{"compound": "Sb(N(CH₃)₂)3(g) + Cl(g) → Sb(CH₃NCH₂)(N(CH₃)₂)2(g) + HCl(g)", "method": "collision theory for hard spheres 5 Å across", "remark": "not checked against measurements; no saddle was found, and the real rate may be far lower", "decadic logarithm of an upper limit on the reaction rate constant in cm³ per molecule per second at 100 °C in the high-pressure limit": -9.4, "decadic logarithm of an upper limit on the reaction rate constant in cm³ per molecule per second at 200 °C in the high-pressure limit": -9.4, "decadic logarithm of an upper limit on the reaction rate constant in cm³ per molecule per second at 300 °C in the high-pressure limit": -9.3, "decadic logarithm of an upper limit on the reaction rate constant in cm³ per molecule per second at 400 °C in the high-pressure limit": -9.3}
{"compound": "amorphous TiSi2O6", "system": "one N2 molecule, at one cell's bottleneck, in a ring of 3 Ti, 4 Si and 7 O atoms, centred 2.21 Å from the nearest atom of the undisturbed glass, closest contact N to O 2.49 Å, at the transition state", "method": "r2SCAN+rVV10", "remark": "a learned potential made the glass", "guest harm. vib. freq. (highest, glass fixed) [1/cm]": 2480, "2nd highest harmonic vibrational wavenumber of the guest in the rigid glass [1/cm]": 300, "guest harm. vib. freq. (3rd highest, glass fixed) [1/cm]": 250, "ω_harm of the guest (4th highest mode, fixed host) [1/cm]": 220, "ω_harm of the guest (5th highest mode, fixed host) [1/cm]": 170}
{"compound": "RuTi", "space_group": "Pm3̄m, cubic", "system": "Sc impurity, rich limits set by the pure elements or spontaneous vacancies, ignoring other compounds", "method": "optB86b-vdW on r2SCAN geometries", "remark": "the same calculation in r2SCAN missed its lab check; this route is in doubt", "Q (V_Ti mechanism, equilibrium, Ru-rich, from the most stable site) [eV]": 4.53, "equilibrium activation energy for diffusion by the Ti vacancy mechanism, relative to its most stable site (Ti-rich limit) [eV]": 6.06}
{"compound": "non-crystalline In-Zn oxide of metal composition In:Zn = 1:3", "system": "O atom (bonded to 1 In and 3 Zn; 3.61 Å from the defect) at an O vacancy with one H 2.5 Å away (charge -1; as H on metal; the missing O was bonded to 1 In and 3 Zn; the metals nearest to the vacant site are Zn at 1.5 Å, Zn at 1.7 Å, In at 2.1 Å, Zn at 2.1 Å and Zn at 3.1 Å)", "method": "LAK on r2SCAN geometries", "remark": "such values missed their lab check; a learned potential made the glass; it may ionize in a larger cell; metals trap two of the electrons, and in HSE06 such forms are almost never as stable as charge +1", "C_Q (e²qQ/h) of ¹⁷O [MHz]": 2.91}
{"compound": "low quartz (SiO₂)", "system": "complex formed by a H interstitial and S replacing O, charge 0, spin 1/2, about C1 symmetry, nucleus: Si with 3 O at 1.60 to 1.61 Å and 1 S at 2.09 Å, 2.64 Å from the atom with the most spin", "method": "HSE06 hybrid DFT", "remark": "this charge is never the stable one", "net spin within the atom's Voronoi cell [electrons]": 0.002, "net s-electron spin within the atom's projector augmented-wave sphere [electrons]": 0.001, "p-projected spin magnetization within the atom's PAW sphere [electrons]": 0.001}
{"compound": "bare w-ZnO(101̄0)", "system": "Sn atom (in C6H18N3Sn; bonded to 3 N, and to 2 O of the surface) of the adsorbed product of the step Sn(NMe2)4 → Sn(NMe2)3* + NMe2*, coverage 0.75 per nm²", "method": "PBEsol ΔSCF on r2SCAN+rVV10 geometries", "remark": "not checked against measurements; the product may have lower forms", "ΔE_B(Sn 3d5/2) relative to Sn bonded to 4 N in gas-phase TDMASn [eV]": 0.51}
{"compound": "bixbyite In2O3", "space_group": "Ia-3", "system": "Ga on In's site next to N on O's site, charge +2, C1 symmetry, local vibrational mode: the highest of 2, mainly a stretch of O-N", "method": "r2SCAN meta-GGA", "KE(defect N)/KE(mode)": 0.51, "fraction of the mode's kinetic energy on one O atom 1.37 Å from the defect N atom": 0.48, "angle of the mode eigenvector to a ⟨111⟩ axis at the defect's nitrogen atom [°]": 13}
{"compound": "phosphorus-substituted AlN in the layered hexagonal structure held planar, with 4.17% of anion sites occupied by P", "system": "stress-free, Al48P2N46 cell", "method": "GGA-PBEsol", "remark": "not checked against measurements", "ΔE vs. wurtzite (B4) [meV per formula unit]": 254.8}
{"compound": "excess La atom in non-crystalline Si₄O₅N₂", "system": "charge 0, mean over cells' lowest sites", "method": "PBEsol on r2SCAN geometries", "remark": "not checked against measurements; a learned potential made the glass", "heat of solution relative to bulk La [eV]": -1.21, "insertion energy relative to an isolated La atom [eV]": -5.95}
{"compound": "interstitial O near the interface of SiO2 on 4H-SiC(11-20)", "system": "1.1 Å into the 4H-SiC from interface 2, bonded to 2 Si at charge 0, bonded to 2 Si at charge -2", "method": "HISS", "remark": "one site in one model; its rebonding leaves an atom further out short of a bond; the defect moves or rebonds away from this site; its depth differs with its charge; the same calculation in HSE06 missed its lab check", "E_t − E_v (0/-1), 4H-SiC [eV]": 1.89}
{"compound": "Mg-Zr co-doped h-BN-like GaN (8.33% Mg, 8.33% Zr of cation sites), constrained to be planar", "system": "clamped to the wurtzite phase's (0001) plane at +2% biaxial strain, one quasi-random Ga40Mg4Zr4N48 cell", "method": "r2SCAN meta-GGA", "remark": "not checked against measurements", "a [Å]": 3.304, "cell parameter c [Å]": 4.839}
{"compound": "fluorinated monoclinic HfO₂(1̄11) surface with 18.3 F atoms per nm²", "system": "one impact of a neutral 25 eV Cl atom, incident along the normal, on a line that passes 1.14 Å from F 1.0 Å above the top and 1.30 Å from Hf 0.5 Å below the top, slab at 0 K, at the moment of the greatest force on the projectile", "method": "PBEsol on r2SCAN geometries", "remark": "not checked against measurements; one trajectory, not a mean", "relative potential energy (reference: substrate at rest, projectile far from the surface) [eV]": 11.61}
{"compound": "bare Cu(100) slab", "system": "F atom (bonded to 2 Cu of the surface; F-surface Cu 2.05 to 2.10 Å; one of 2 alike) of reacted SF6 (split into F3S (with no bond to the surface) and 3 × F (on Cu)), coverage 0.99 per nm²", "method": "r2SCAN ΔSCF on r2SCAN+rVV10 geometries", "remark": "not checked against measurements; other products may be lower", "F 1s BE shift (after adding the work function of the surface without adsorbates, reference: F attached to S in SF₆ vapor) [eV]": -6.68, "F 1s BE shift, initial-state part (adsorbate-free surface WF added, reference: F bonded to S in gas-phase SF₆) [eV]": -2.54, "electronic relaxation part of the work-function-corrected fluorine 1s XPS shift vs. F attached to S in SF₆ vapour (Φ of the adsorbate-free surface added) [eV]": -4.14}
{"compound": "alpha-GaN", "system": "complex formed by Sn replacing Ga and Fe replacing Ga, charge 0, spin 2, about Cs symmetry, nucleus: Sn with 4 N at 2.00 to 2.07 Å, part of the defect, 3.25 Å from the atom with the most spin", "method": "PBEsol on HSE06 geometries", "net spin within the atom's Voronoi cell [electrons]": -0.002}
{"compound": "Os2Al3", "space_group": "I4/mmm", "system": "free-standing 1.88 nm thick (101) film, 31 atomic layers, both faces Al-terminated and cut 0.59 Å above the next Al layer, 300 K, current along [010]", "method": "PBEsol + non-self-consistent spin-orbit coupling on rescaled r2SCAN geometries", "remark": "not checked against measurements; functionals differ widely on its moments; run without spin, though it may be magnetic", "width-normalised Sharvin conductance G_Sh/W [G₀/nm]": 11.8, "ballistic conductance per unit cross-sectional area [×10¹⁵ S/m²]": 0.485, "per-area ballistic conductance ratio (G/A)/(G/A)_bulk": 0.858, "σ/σ_bulk in the constant relaxation time approximation with τ = τ_bulk": 0.653}
{"compound": "bare θ-TaN(0001), ending in Ta", "system": "surface Ta atom (bonded to 3 N, and to O and Mo of the adsorbate; level with the adsorbate-free surface's top heavy atom; one of 2 alike) beside reacted MoO2Cl2 (split into ClMo (on Ta), 2 × O (on Ta) and Cl (on Ta)), coverage 1.12 per nm²", "method": "PBEsol ΔSCF on r2SCAN+rVV10 geometries", "remark": "its lab check passed, but had no case like this; the surface is metastable, as it has a lower form; other products may be lower", "Ta 4f7/2 binding energy shift relative to the substrate peak [eV]": -0.68}